DFT results

gaseous Ni(CH2CHCH2)2; ωB97M-V//PBE0-D3(BJ); spin multiplicity (2S + 1) of the lowest-energy spin state 1
gaseous MnI(CO)4⁺, cation of: tetracarbonyliodomanganese; ωB97M-V//ωB97X-D3(BJ) (remark: a ground state's spin is unsure); spin multiplicity of the lowest electronic state 6
gaseous ZnH; ωB97M-V//PBE0-D3(BJ); ground-state spin multiplicity, M = 2S + 1 2
gaseous MoO2(NMe2)⁺, cation of: (dimethylamido)dioxomolybdenum; ωB97M-V//ωB97X-D3(BJ); spin multiplicity of the lowest electronic state 1
gaseous Bi(NH2), name: amidobismuth; ωB97M-V//ωB97X-D3(BJ); spin multiplicity of the lowest electronic state 3
gaseous WFCl⁻, anion of: chlorofluorotungsten; ωB97M-V//ωB97X-D3(BJ) (remark: a ground state's spin is unsure); spin multiplicity of the lowest electronic state 4
gaseous CoCl2Br⁺, rearranged, cation of: bromodichlorocobalt; ωB97M-V//ωB97X-D3(BJ); spin multiplicity of the lowest electronic state 4
gaseous AgMe; ωB97M-V//PBE0-D3(BJ); ground-state spin multiplicity, M = 2S + 1 1
gaseous CH2NHMe⁻, anion of: methylaminomethyl radical; ωB97M-V//ωB97X-D3(BJ) (remark: more diffuse functions might bind the anion more; the ion is at best metastable); spin multiplicity of the lowest electronic state 1
gaseous GaCl(NMe2)⁺, cation of: chloro(dimethylamido)gallium; ωB97M-V//ωB97X-D3(BJ); spin multiplicity of the lowest electronic state 1
gaseous InMe(NiPr2)⁻, anion of: (diisopropylamido)(methyl)indium; ωB97M-V//ωB97X-D3(BJ); spin multiplicity of the lowest electronic state 1
gaseous MoCp2H2⁻, anion of: bis(cyclopentadienyl)dihydridomolybdenum; ωB97M-V//ωB97X-D3(BJ) (remark: the ion is at best metastable); spin multiplicity of the lowest electronic state 2
gaseous MnCp(OH)⁻, anion of: (cyclopentadienyl)(hydroxo)manganese; ωB97M-V//ωB97X-D3(BJ); spin multiplicity of the lowest electronic state 5
gaseous SnHF, name: fluorohydridotin; ωB97M-V//ωB97X-D3(BJ); spin multiplicity of the lowest electronic state 1
gaseous TiHCl2⁺, cation of: dichlorohydridotitanium; ωB97M-V//ωB97X-D3(BJ) (remark: a ground state's spin is unsure); spin multiplicity of the lowest electronic state 1
gaseous Pd(mmp)2, mmp: 1-methoxy-2-methyl-2-propoxo; ωB97M-V//PBE0-D3(BJ); ground-state spin multiplicity, M = 2S + 1 1